We ran ωB97M-V//r²SCAN+rVV10 on the reaction Al* + 3 F* + 3 HCl(g) → Al vacancy + AlCl3(g) + 3 HF(g) at a top Al atom (originally bonded to 5 F) on amorphous AlF₃ (A = 1.39 nm² per surface cell) (remark: r2SCAN+rVV10 missed its lab check on which materials etch; one site of one small amorphous model) and found that its overall reaction energy, normalised to the number of atoms removed is 4.86 eV.
We ran RPBE//r²SCAN+rVV10 on the reaction Zr* + 4 F* + 2 SiH4(g) → Zr vacancy + ZrH2F2(g) + 2 SiH3F(g) at a top Zr atom (originally bonded to already come out onto the surface, 6.4 Å from its site, and has 6 F) on fluorinated monoclinic ZrO2(-111), with 18.0 F per nm² (in a rebuilt form of the surface, 1.33 nm² cell) (remark: r2SCAN+rVV10 missed its lab check on which materials etch; the surface has many rebuilt forms, and lower ones may exist; the surface is metastable, as it has a lower form) and found that its overall reaction energy, normalised to the number of atoms removed is 3.30 eV.
We ran r²SCAN+rVV10 on the reaction In* + 3 CH3COOH(g) → In vacancy holding 3 H + In(CH3COO)3(g) at a top In atom (originally bonded to 5 O) on bare bixbyite In2O3(111) (1.78 nm² cell) (remark: this method missed its lab check on which materials etch) and found that its overall reaction energy, normalised to the number of atoms removed is -1.02 eV.
When the reaction Mg* + 2 Htfac(g) → Mg vacancy holding 2 H + Mg(tfac)2(g) (tfac = trifluoroacetylacetonate) at a top Mg atom (originally bonded to 5 O) on pristine MgO(100) surface (A = 1.41 nm² per surface cell) is calculated with HSE06-D3(BJ)//r²SCAN+rVV10 (remark: r2SCAN+rVV10 missed its lab check on which materials etch), the overall reaction energy, normalised to the number of atoms removed is 0.07 eV.
We ran ωB97M-V//r²SCAN+rVV10 on the reaction Ag* + Cl* + CF3COOH(g) → Ag vacancy + Ag(CF3COO)(g) + HCl(g) at a top Ag atom (originally bonded to 4 Cl) on (100) AgCl (A = 1.81 nm² per surface cell) (remark: r2SCAN+rVV10 missed its lab check on which materials etch; the whole slab distorted, so it may not be the real surface) and found that its overall reaction energy, normalised to the number of atoms removed is 3.55 eV.
When the reaction In* + 3 F* + 3 CH3OH(g) → In vacancy + In(OCH3)3(g) + 3 HF(g) at a top In atom (originally bonded to 6 F) on (01-12) InF₃ (A = 1.17 nm² per surface cell) is calculated with r²SCAN+rVV10 (remark: this method missed its lab check on which materials etch), the overall reaction energy, normalised to the number of atoms removed is 6.14 eV.
When the etch reaction CaF2(s) + HCl(g) → CaFCl(g) + HF(g) of bulk solid CaF₂ (space group Fm-3m) is calculated with ωB97M-V//r²SCAN+rVV10 (remark: only r2SCAN+rVV10 has a lab check's verdict), the overall reaction energy, normalised to the number of atoms removed is 4.30 eV.
We ran rev-vdW-DF2//r²SCAN+rVV10 on the reaction La* + 3 F* + en(g) → La vacancy + LaF3(en)(g) (en = ethylenediamine) at a top La atom (originally bonded to 9 F) on LaF3(0001) (1.33 nm² cell) (remark: not checked against measurements) and found that its overall reaction energy, normalised to the number of atoms removed is 3.84 eV.